Calculated properties

When BaSrPd [Imma] is calculated with r²SCAN, the unscreened plasma energy of free electrons is 2.24 eV, the least unscreened plasma energy over polarisations is 2.09 eV, the lowest plasmon is 6.20 eV, the plasmonic quality −ε1/ε2 at 633 nm is 0.44, the sunlight absorbed by an opaque piece is 48 % and the daylight through a 10 nm film is 52 %.